Calculated properties

According to DFT-PBE, the In2GaAl2P5 (11-20) surface (space group R3m) (4.0 Å thick layer) has a valence band maximum below the vacuum level of 5.7 eV.